Simulation summary

mTASK gives the (001) surface of AuAlS2 (C2/c) (11.7 Å film) an ionization energy of 5.71 eV.
optB88-vdW gives AgCu3Al6 (P3m1) a DOS within ~0.4 eV of EF of 0.296 states/eV per atom.